With r2SCAN, we obtain for Ga2O3 (R-3c) (corundum-type structure, in tension along [0001], other stresses relaxed) a [2-1-10] lateral strain at a longitudinal tensile strain of 1% of -0.2 %, a [2-1-10] lateral strain at a longitudinal tensile strain of 2.5% of -0.6 %, a [2-1-10] lateral strain at a longitudinal tensile strain of 5% of -1.1 %, a [2-1-10] lateral strain at a longitudinal tensile strain of 7.5% of -1.5 % and a [2-1-10] lateral strain at a longitudinal tensile strain of 10% of -1.9 %.
With transition-state theory with Eckart tunneling on ωB97M-V//ωB97X-D3(BJ), we obtain for RuF5 + HN(CH3)2 → Ru(N(CH3)2)F4 + HF (protonolysis, gas phase) (remark: this method missed its lab check on rates; in ωB97M-V at 300 °C it's limited by collisions, so only an upper bound; needs a change of spin, so may be far slower; overstated, as the saddle lies below the reactants) a common logarithm of the reaction probability per collision, high-pressure limit, 100 °C, quartet path of 0.0, a common logarithm of the reaction probability per collision, high-pressure limit, 200 °C, quartet path of 0.0, a common logarithm of the reaction probability per collision, high-pressure limit, 300 °C, quartet path of 0.0 and a common logarithm of the reaction probability per collision, high-pressure limit, 400 °C, quartet path of 0.0.
Calculations on the band of the symmetric Ru-C stretch of CH2 bonded to C and two Ru (one mode per cell) at the reacting site after the step Et* → CH2=CH2* + H* (earlier: Et is adsorbed alone) on bare Ru(0001) (1.0 nm² cell) with PBEsol (remark: such values missed their lab check in r2SCAN+rVV10; the product may have lower forms) yield an ω_harm of 411 1/cm.
With r²SCAN+rVV10, we obtain for a short-circuited TaN(111)/Hf0.5Zr0.5O2(001)/TaN(111) capacitor with a polar Pca2_1 film and Ta-terminated electrodes (8 cation planes thick, ordered alloy, rock-salt TaN strained to fit the film, abrupt single-domain model, polarization counted from cubic fluorite, with 1/2 F added for each outermost cation at its top interface, polarized toward the top interface, planes counted from the interface that the polarization points away from) (remark: not checked against measurements; an electrode reconstructed) a DOS at the Fermi level in cation layer 1 of 0.31 per eV per cation, a DOS at the Fermi level in cation layer 2 of 0.015 per eV per cation, a DOS at the Fermi level in cation layer 3 of 0.0016 per eV per cation, a DOS at the Fermi level in cation layer 4 of 0.00020 per eV per cation, a DOS at the Fermi level in cation layer 5 of 0.00022 per eV per cation and a DOS at the Fermi level in cation layer 6 of 0.0028 per eV per cation.
With r2SCAN, we obtain for a Ga atom (bonded to 4 O; 3.76 Å from the defect) at interstitial H (charge -1; as a hydroxyl; nearest metals Ga at 2.4 Å, Ga at 2.5 Å, Ga at 2.6 Å, Ga at 3.1 Å and Ga at 3.2 Å) in amorphous Ga-Zn oxide (Ga:Zn = 5:1) (remark: not checked against measurements; a learned potential made the glass; metals trap two of the electrons; includes a lasting rearrangement of the glass; without the cell's charged background, about 0.2 eV higher per unit of positive charge; with the core hole its sign may differ) a ΔE_B(Ga 1s, initial state) with respect to the pristine-film Ga average of 0.28 eV and a ΔE_B(Ga 1s, initial state) with respect to the same site in the defect-free cell of 0.01 eV.
Calculations on a substitutional O impurity at the S site in ordered GeSe0.25S0.75 (P-1) (an ordered alloy, on the 2i site with 3 Ge neighbours at a mean 2.43 Å) with HSE06 yield a nearest-neighbor O-Ge distance (charge state 0) of 1.98 angstrom, a Δr(O) from the lattice site, q = 0 of 0.51 angstrom, a nearest-neighbor O-Ge distance (charge state -2) of 1.83 angstrom and a Δr(O) from the lattice site, q = -2 of 0.69 angstrom.
Calculations on Ga substituting for Hf near the a-HfO2/a-InGaZn4O7 interface (6.0 Å into the amorphous HfO2 from interface 2, at a site bonded to 6 O) with r2SCAN (remark: one site in one model; a metastable level in HSE06; the glass itself may hold the carrier; involves a charge at which the stack's own anions bond to each other; a charge may be bound only by the small cell; the same calculation in HSE06 missed its lab check) yield a defect level (+1/0) above E_V of a-InGaZn4O7 of 1.08 eV.
With PBEsol on rescaled r²SCAN geometries, we obtain for a freestanding 3 nm (10-10) film of Pd2Al3 (P-3m1) (25 atomic layers, both faces Al-terminated, 300 K, current along [1-210]) (remark: not checked against measurements) a ballistic-limit G/W of 18.5 G₀/nm, a ballistic conductance normalised to cross-sectional area of 0.480 ×10¹⁵ S/m², an area-normalized ballistic conductance relative to bulk of 0.861 and a bulk-normalized conductivity (CRTA, same τ as bulk) of 0.727.
Calculations on the surface formed by adsorbing 7.5 HF per nm² on fluorinated rutile GeO2(110) with terminal and bridging F coverages of 5.6 and 5.6 nm⁻², respectively (1.07 nm² cell) with r²SCAN+rVV10 (remark: a rebuilt layer, which a real surface needn't reach; from a provisional projection; sensitive to the slab's thickness) yield a ⟨ICOHP⟩ of intact Ge–O back bonds before modification (lifted surface Ge bearing 3 added F) of -6.38 eV and a post-modification average ICOHP of the intact back-bonds to O from a raised surface Ge coordinated to 3 added F of -5.13 eV.
Calculations on the reaction P(SiH3)3(g) → P(SiH3)2* + SiH3* (dissociative adsorption; P(SiH3)2 goes to the Si adatom and SiH3 to the Si rest atom) at an adatom and the nearest rest atom (bare Si and bare Si) on clean Si(111)-(2×2) with adatoms (1.54 nm² cell) with r²SCAN+rVV10 (remark: not checked against measurements; the surface has already gained unpaired spins) yield an adsorption energy prior to reaction, negative for binding of -1.04 eV.
With rev-vdW-DF2, we obtain for the band of the symmetric N-H stretch of hydrogen-bonded NH2 bonded to Si (one mode per cell) at the reacting site after the step N-H* + SiMe3(NMe2) → N-SiMe3* + HNMe2 on amorphous Si3N4 at surface coverages of 4.3 nm⁻² for NH2 and 4.3 nm⁻² for NH (1.2 nm² cell) (remark: such values missed their lab check in r2SCAN+rVV10; one small patch, and a learned potential made the glass; the product may have lower forms) an ω_harm of 3330 1/cm.
With HSE06, we obtain for H_i defect in amorphous In-Ge oxide, cation ratio In:Ge = 5:1 (remark: a learned potential made the glass; not checked against measurements; the RPA puts such levels lower in energy) a between-sample standard deviation of the +1/-1 thermodynamic transition level, with each charge state at its energetically most favorable site and the -1 state restricted to the hydride of 0.16 eV.
With r2SCAN, we obtain for an Ti atom dissolved interstitially in amorphous Al2O3 (charge 0, mean over cells) (remark: not checked against measurements; a learned potential made the glass; charge or spin leaves the guest in some cells; a lower path may be missing) a migration barrier over 10 Å from the lowest-energy site of 2.95 eV.
Calculations on a (111) superlattice of perovskite BaTiO3 and BaSnO3 (3 and 1 cation planes in turn, stress-free, space group C2, pseudocubic axes a ≤ b ≤ c, single domain at 0 K and fixed strain) with PBEsol (remark: the same calculation in r2SCAN+rVV10 missed its lab check; a very soft mode makes the permittivity uncertain normal to the layers; functionals disagree on whether it's polar; the cell is polar, so this may be a frozen ferroelectric's response) yield a lowest principal static k-value of 68.4, an intermediate principal static relative permittivity of 72.3 and a largest principal component of the total (electronic + ionic) static dielectric tensor of 800.
With RPBE//r²SCAN+rVV10, we obtain for the etch step *OH + *OH → *O + H2O(g) (H2O forming from OH and a neighbouring OH; once the site has reacted with 2 HF) on bare (1-102) surface of α-Al2O3 (1.22 nm² cell) (remark: not checked against measurements; the initial surface may have a lower form) a ΔE‡ of 1.34 eV.
With RPBE//rev-vdW-DF2, we obtain for Al(CH3)3* → Al(CH3)2* + CH3* on CH3-precovered (7.8 nm⁻²) Al/Ir-terminated IrAl(110) (1.02 nm² cell) (remark: an adsorbed state may be short-lived; the surface itself rearranges; the layer rearranges into a higher form than its reference, and a lower one may exist; getting through the layer probably has a higher barrier; no saddle was found on the path; the reactant is unbound in this method, so this means little) an energy barrier of the proposed pathway from the adsorbed reactant of 3.06 eV.
With PBEsol on HSE06 geometries, we obtain for a substitutional F impurity at the O site neighboring a substitutional N impurity at the O site in zircon (ZrSiO4) (charge +1, spin 1/2, about Cs symmetry, nucleus: Zr with 6 O at 2.05 to 2.25 Å, 1 N at 2.30 Å and 1 F at 2.34 Å, 2.3 Å from the atom with the most spin) (remark: the isotropic part lacks core polarization) a ⁹¹Zr anisotropic hyperfine coupling constant b (A∥ = a + 2b) of 0.50 MHz.
Calculations on hydrolysis of the W–O bond in the WO3 cluster model WO2(OH)-OWO2OH by H2O in aqueous solution (1 further explicit water, in pure water, hydrolysis) with PBE0-D3(BJ)/SMD//B3LYP-D4 (remark: this method missed its lab check; the change with temperature is unreliable; the metal has fewer neighbors than in many solids, so may react far more easily than its film; the metal may hold too few waters; ωB97M-V's barriers on metals are below measured ones; forms with a further bridge, which can be much lower, were left out) yield a log₁₀(k_TST/s⁻¹) per bond (pure H₂O, 80 °C) of 7.9 and a log₁₀(k_TST/s⁻¹) per bond (pure H₂O, 160 °C) of 7.7.
With ωB97M-V/SMD//B3LYP-D4, we obtain for aqueous-phase scission of the tantalum–oxygen bond in TaO(OH)2-OTaO(OH)2 (a molecular model for Ta2O5) by H3PO4 (no further explicit waters, etchant at 1 mol/L, a path on which the metal first binds the new group) (remark: this method missed its lab check; includes the metal's uptake of water; the metal may hold too few waters; forms with a further bridge, which can be much lower, were left out) a Gibbs free energy change from the separated reactants to the product complex at 25 °C of -22.3 kJ mol⁻¹.
With HISS, we obtain for Sc on Zr's site in monoclinic ZrO2 (P21/c) (net spin 1 μB at charge 0 and 0 μB at charge -1) (remark: the same atoms are lower as another defect; such values missed their lab check) an effective phonon energy ħΩ in charge state 0, along the 0/-1 configuration coordinate of 38 meV, a reorganisation energy λ for q = -1, starting at the q = 0 equilibrium geometry of 1.48 eV, an electron–phonon coupling strength (Huang–Rhys factor) in charge state -1, from the geometry of charge state 0 of 33, an effective phonon energy ħΩ in charge state -1, along the 0/-1 configuration coordinate of 40 meV and a free-to-bound emission linewidth at 0 K (electron capture in charge state 0) of 0.61 eV.
With r2SCAN, we obtain for the recoil ejection of O from the surface of 2×1 reconstructed Si0.5Ge0.5(100) surface, each dimer atom bearing one H, with O added at a density of 6.5 per square nanometre (kick along the outward normal to the O atom, which has 1 O-Ge and 1 O-Si bonds to the surface and lies 1.23 Å below the highest atom, 1.22 nm² cell at 0 K) an initial length of the O–Ge bond to the surface of 1.82 angstrom, an initial length of the O–Si bond to the surface of 1.61 angstrom and a net Bader charge of the kicked oxygen atom prior to recoil of -1.44 e.
With r²SCAN+rVV10, we obtain for a single H adatom on Pt(100) a shortest distance to an Pt atom at the most stable adsorption site of 1.74 angstrom, an adatom z coordinate at its ground-state site, with the clean surface's topmost atom at z = 0 of 1.10 angstrom, a Bader charge at the lowest-energy site of -0.05 e and an absolute Hirshfeld spin moment of the adatom at its most stable site of 0.00 μ_B.
Calculations on Ti on Hf's site next to Zr on Hf's site in monoclinic HfO2 (P21/c) (charge +1, spin 1/2, about C1 symmetry, nucleus: O with 1 Ti at 2.06 Å, 1 Zr at 2.24 Å and 1 Hf at 2.27 Å, with the most spin) with DD-PBE0 on HSE06 geometries yield an isotropic ¹⁷O HFCC of -45.3 MHz, an electron–nuclear dipolar coupling constant T for ¹⁷O (A∥ = A_iso + 2T) of -120 MHz, a ¹⁷O C_Q of -13.4 MHz and a ∫(ρ↑ − ρ↓) dV over the atom's Voronoi cell of 0.805 electrons.
Calculations on the reaction NiO(iPr-dad)* → NiO* + iPr-dad* on Ni(111) (iPr-dad: 1,4-diisopropyl-1,4-diazabutadiene) with r²SCAN+rVV10//rev-vdW-DF2 (remark: this method puts whole depositions too far uphill; its magnetic state may differ from rev-vdW-DF2's) yield a reaction energy for separately adsorbed reactants and products of 0.71 eV.